First-principles data

methylated amorphous SiO2 with 2.8 × 10¹⁴ Si-CH3/cm² and 1.4 × 10¹⁴ OH/cm² (SiOCH model), inhibitor layer of benzotriazole (bound by benzotriazole + OH* → C6H4N3* + H2O), simulation cell cross-section 1.45 nm² by rev-vdW-DF2//r²SCAN+rVV10 (remark: r2SCAN+rVV10 missed its lab check on layers' densities and losses; another form might fill its gaps; one patch of a glass that a learned potential made; the full layer is unfavourable at 200 °C and 100 Pa; the slab may have a lower form; this layer may not form) => saturated surface coverage, with filling stopped when sites run out or the energy gain per further molecule is more than 0.5 eV below that of the first 0.7 molecules per nm²
clean Ru(0001) surface, inhibitor layer of ethanethiol (bound by EtSH → C2H5S* + ½ H2), simulation cell cross-section 1.57 nm² by rev-vdW-DF2//r²SCAN+rVV10 (remark: r2SCAN+rVV10 missed its lab check on layers' densities and losses) => saturated surface coverage, with filling stopped when sites run out or the energy gain per further molecule is more than 1.9 eV below that of the first 6.3 molecules per nm²
clean Cu(111) surface, inhibitor layer of trimethylamine (bound by NMe3 → C3H8N* + ½ H2), simulation cell cross-section 1.48 nm² by rev-vdW-DF2//r²SCAN+rVV10 (remark: r2SCAN+rVV10 missed its lab check on layers' densities and losses; the full layer is unfavourable at 200 °C and 100 Pa; this layer may not form) => saturated surface coverage, with filling stopped when sites run out or the energy gain per further molecule is more than 0.5 eV below that of the first 2.7 molecules per nm²
non-crystalline Al2O3 with 7.2 surface OH groups per square nanometer, inhibitor layer of hexanethiol (bound by HexSH + OH* → C6H13S* + H2O), simulation cell cross-section 1.11 nm² by rev-vdW-DF2//r²SCAN+rVV10 (remark: r2SCAN+rVV10 missed its lab check on layers' densities and losses; one patch of a glass that a learned potential made; the slab has a lower form) => saturated surface coverage, with filling stopped when sites run out or the energy gain per further molecule is more than 0.5 eV below that of the first 4.5 molecules per nm²
clean W(110) surface, inhibitor layer of benzotriazole (bound by benzotriazole → C6H5N3*), simulation cell cross-section 1.48 nm² by r²SCAN+rVV10 (remark: this method missed its lab check on layers' densities and losses; sensitive to the site) => saturated surface coverage, with filling stopped when sites run out or the energy gain per further molecule is more than 2.0 eV below that of the first 2.0 molecules per nm²
amorphous HfO2 with 6.7 OH per nm², inhibitor layer of butyltrihydroxysilane (bound by Si(nBu)(OH)3 + OH* → SiC4H11O3* + H2O), 1.19 nm² cell by HSE06-D3(BJ)//r²SCAN+rVV10 (remark: r2SCAN+rVV10 missed its lab check on layers' densities and losses; one patch of a glass that a learned potential made; sensitive to the site; some protons have moved) => saturated surface coverage, with filling stopped when sites run out or the energy gain per further molecule is more than 1.3 eV below that of the first 4.2 molecules per nm²
amorphous Si3N4 with 4.3 NH2 and 4.3 NH per 100 Å² of surface, inhibitor layer of phenol (bound by phenol → C6H5O* + H*, opening a bond of the surface), simulation cell cross-section 1.16 nm² by ωB97M-V//r²SCAN+rVV10 (remark: r2SCAN+rVV10 missed its lab check on layers' densities and losses; one patch of a glass that a learned potential made; sensitive to the site; the slab has a lower form) => saturated surface coverage, with filling stopped when sites run out or the energy gain per further molecule is more than 0.6 eV below that of the first 1.7 molecules per nm²
bare TiN(100), inhibitor layer of hexafluoroacetylacetone (enol) (bound by Hhfac → C5HO2F6* + ½ H2), 1.78 nm² cell by r²SCAN+rVV10 (remark: this method missed its lab check on layers' densities and losses; the full layer is bonded otherwise than a lone molecule) => saturated surface coverage, with filling stopped when sites run out or the energy gain per further molecule is more than 2.0 eV below that of the first 2.8 molecules per nm²